Calculated properties

In3GaAl2P6 (P3m1) by PET-MAD-S 1.6+D3(BJ) (machine-learned potential) -> softest optical mode frequency at q = 0 (negative if unstable) 38.37 cm^-1, lattice thermal conductivity (κ_xx + κ_yy + κ_zz)/3 at room temperature 28.67 W/m·K, 300 K lattice thermal conductivity (LTC) transverse to the c axis 33.96 W/m·K, κ_L along the c axis at room temperature 18.09 W/m·K, orientation-averaged phonon thermal conductivity at room temperature for isotopically pure material 28.91 W/m·K
NbCu2 (Immm, #71) by GGA-PBEsol -> softest optical mode frequency at q = 0 (negative if unstable) 128.6 cm^-1
Mg5PdIn (P4/mmm, #123) by PET-MAD-S 1.6 (machine-learned potential) -> softest optical mode frequency at q = 0 (negative if unstable) 94.51 cm^-1
Hg2SSe (R3m) by GGA-PBEsol -> softest optical mode frequency at q = 0 (negative if unstable) 21.96 cm^-1, lattice thermal conductivity (κ_xx + κ_yy + κ_zz)/3 at room temperature 1.032 W/m·K, 300 K lattice thermal conductivity (LTC) transverse to the c axis 1.018 W/m·K, orientation-averaged phonon thermal conductivity at room temperature for isotopically pure material 1.035 W/m·K
In2PSb (I-42d) by PET-MAD-S 1.6 (machine-learned potential) -> softest optical mode frequency at q = 0 (negative if unstable) 49.25 cm^-1, lattice thermal conductivity (κ_xx + κ_yy + κ_zz)/3 at room temperature 12.60 W/m·K, 300 K lattice thermal conductivity (LTC) transverse to the c axis 12.73 W/m·K, κ_L along the c axis at room temperature 12.32 W/m·K, orientation-averaged phonon thermal conductivity at room temperature for isotopically pure material 12.65 W/m·K
Cu3AgCl4 (I-42m), +1.6% biaxial strain in the (001) plane, other dimensions held by HSE -> softest optical mode frequency at q = 0 (negative if unstable) 38.78 cm^-1
ZrSnPtS6 (P3m1, #156), +0.75% shear strain between [1-100] and [0001] by HSE06+D3(BJ) -> softest optical mode frequency at q = 0 (negative if unstable) 30.03 cm^-1
Ti2TaGe2Si4 (C222, #21) by MACE-MPA-0 (machine-learned potential) -> softest optical mode frequency at q = 0 (negative if unstable) 129.1 cm^-1